First-principles data

Crystal; Symmetry; Functional; Remark; Energy of formation [eV per atom]
MoFeP; Pnma; PBE; doubtful: it includes the strain energy of another functional's geometry; -0.5
Ga2AlAs2Sb; P3m1, No. 156; optB88-vdW; doubtful: it includes the strain energy of another functional's geometry; -0.3